| Formula | Space group | System | Method | Remark | Result |
|---|---|---|---|---|---|
| Ba4Ti3O10 member of the Ruddlesden-Popper homologous series | - | (001) film, in-plane biaxial strain of -2%, space group No. 42 (Fmm2), axes of the ideal parent RP cell, a ≤ b | PBEsol on r²SCAN+rVV10 geometries | this method missed its lab check | optical permittivity along a 6.04; optical permittivity along b 6.04; optical permittivity along c 5.70 |
| alpha-AlF3 (01-12) slab with one surplus AlF3 formula unit on the surface | - | ligand transfer F* + SnCl4 → Cl* + SnFCl3, which hands Cl to the added Al atom (originally bonded to 5 F), surface unit cell of 1.92 nm² | transition-state theory on HSE06-D3(BJ)//r²SCAN+rVV10 | r2SCAN+rVV10 missed its lab check on barriers; a lower path may exist; the products lie above the transition state | log10 of the rate of crossing the barrier in s⁻¹ (from the gas at 1 Torr, per free site, 250 °C) -4.6; log10 of the rate of crossing the barrier in s⁻¹ (from the gas at 1 Torr, per free site, 350 °C) -3.6; log10 of the rate constant of crossing the barrier in s⁻¹ (from the adsorbed state, 150 °C) -8.5; log10 of the rate constant of crossing the barrier in s⁻¹ (from the adsorbed state, 250 °C) -4.3; log10 of the rate constant of crossing the barrier in s⁻¹ (from the adsorbed state, 350 °C) -1.4 |
| wurtzite GaN | P63mc | F on N's site next to Mg on Ga's site, in its lowest form at each charge | DD-r²SCAN | not checked against measurements | transition level above valence band (+1/-1) 3.30 eV; pressure coefficient of the transition level's height above the valence band (+1/-1) 0 meV/GPa; pressure coefficient of the transition level's depth below the conduction band (+1/-1) 37 meV/GPa |
| a shorted capacitor of polar (Pca21) Hf0.5Zr0.5O2 (111) between Ir(111) electrodes | - | 6 cation planes thick, ordered alloy, fcc Ir strained to fit the film, abrupt single-domain model, polarization counted from cubic fluorite, polarized from bottom to top, with one O vacancy just above cation plane 1 from the bottom (by its place in the cubic fluorite), on a site that is fourfold in the bulk, one per 45 Å², neutral cell, planes counted from the interface that the polarization points away from | r²SCAN+rVV10 | not checked against measurements | out-of-plane polar cation-anion offset in cation plane 1 -0.17 Å; out-of-plane polar cation-anion offset in cation plane 2 0.19 Å; out-of-plane polar cation-anion offset in cation plane 3 0.18 Å; out-of-plane polar cation-anion offset in cation plane 4 0.19 Å; out-of-plane polar cation-anion offset in cation plane 5 0.18 Å; out-of-plane polar cation-anion offset in cation plane 6 0.25 Å |
| m-ZrO2 | - | lanthanum-chlorine pair (LaZr–ClO), charge -1, spin 1/2, on the O site with 3 Zr at a mean 2.09 Å, about C1 symmetry, nucleus: Zr with 7 O at 2.06 to 2.30 Å, 3.09 Å from the atom with the most spin | PBEsol on HSE06 geometries | hardly checked against measurements for such a metal; much of the isotropic part may be the PAW potential's error; the isotropic part is numerically unsure by about 3 MHz; the orbital term is left out, and may be large; the isotropic part lacks core polarization | isotropic ⁹¹Zr hyperfine coupling a 23.7 MHz |
| amorphous oxide of In and Ga in the atomic ratio 1:1 | - | Ga atom (neighbours O at 1.79, 1.83, 1.85 and 1.89 Å; nearest metal In at 2.87 Å), undefected host, quenched structure no. 5 | r²SCAN | not checked against measurements; a learned potential made the glass | initial-state Ga 1s binding-energy shift (relative to its element's mean in the defect-free film) -0.31 eV |
| reaction NH3* + O* → NH2* + OH* on Al-terminated D023-ZrAl3(110) | - | - | harmonic transition-state theory on rev-vdW-DF2 | this method missed its lab check on barriers; the barrier may be too low, as DFT didn't follow the whole path | log10 of the forward rate constant in s⁻¹ (200 °C, per site at unit coverages) 4.9; log10 of the forward rate constant in s⁻¹ (300 °C, per site at unit coverages) 6.0; log10 of the forward rate constant in s⁻¹ (400 °C, per site at unit coverages) 6.8; log10 of the backward rate constant in s⁻¹ (300 °C, per site at unit coverages) 3.5 |
| reaction Pt(CH3)3Cp(g) + (CH3)3CNH2(g) → Pt(s) + CH3C(CH2)NH2(g) + 9/2 C2H4(g) | - | - | rev-vdW-DF2 | this method missed its lab check, putting depositions too far uphill | electronic reaction energy 1.90 eV; reaction free energy with each gas at 1 bar (200 °C) -0.94 eV; reaction free energy with each gas at 1 bar (300 °C) -1.48 eV; reaction free energy with each gas at 1 bar (400 °C) -2.01 eV |
| fluorinated wurtzite ZnO(10-10), with 11.9 F per nm² | - | band of the antisymmetric Zn-O stretch of O bonded to four Zn (8 modes per cell), 1.3 nm² supercell | PBEsol | not checked against measurements; rough, from few k-points | infrared intensity (per cell, summed over both in-plane directions) 1200 km/mol |
| transition state for the gas-phase abstraction reaction Ta(CH3O)5 + NH2 → Ta(CH3O)4(HCHO) + NH3 | - | along the doublet reaction coordinate | ωB97X-D3(BJ) | - | C-H distance (breaking bond) 1.20 Å; C-H Mayer bond order (breaking bond) 0.72; N-H distance (forming bond) 1.57 Å; N-H Mayer bond order (forming bond) 0.25 |
| an N vacancy near the interface of Al2SiO5 on GaN(0001) | - | 6.2 Å into the GaN from interface 2, the N face, (000-1), of GaN against Al2SiO5, total charge +1, reaction: the N vacancy + H2 → 2 H on its cations | HSE06 | one path at one site in one model; the H2 is bound to the site; the start is hardly a minimum; not checked against measurements | forward barrier 0.00 eV; reaction energy (final less initial state) -1.92 eV |
| Si-O hydrolysis step in acidic wet etching of SiO2 (modeled by the SiF3-OSiH3 cluster) with aqueous H3O⁺ | - | 4 additional explicit water molecules, 1 M etchant, associative mechanism | ωB97M-V/SMD//B3LYP-D4 | this method missed its lab check; probably too high, as the hydronium must stay beside the bond | Gibbs energy barrier at 25 °C (largest rise from the reactants or any minimum reached first) 55.8 kJ/mol; log10 of the Eyring rate per bond in s⁻¹ (25 °C, 1 mol/L of etchant) 3.0; log10 of the second-order Eyring rate constant per bond in L mol⁻¹ s⁻¹ (25 °C, dilute limit) 3.0 |